Formula & Space group & Functional & Arithmetic mean of the Voigt and Reuss shear moduli [GPa] & Hill Young's modulus E_H [GPa] & C11 [GPa] & C12 [GPa] & C13 [GPa] & C33 [GPa] \\
\hline
rhombohedral ordered GeS1.75Se0.25 & R3m, #160 & PBE & 30.43 & 75.66 & 94.49 & 27.93 & 22.79 & 106.1 \\